Co4HfZrSi4 in Cmmm (under +6.75% shear between [001] and [100]) was studied in r2SCAN meta-GGA, where its density of states N(E) averaged over approximately E_F ± 0.2 eV equals 0.455 states/eV per atom.

Within DFT (PBEsol), In6Ga2Te7S in Amm2 (uniaxial [100] strain of +2%, laterally clamped) is found to have an elastic strain energy of 2.524 meV per atom and a uniaxial stress (tension positive) of 1.352 GPa.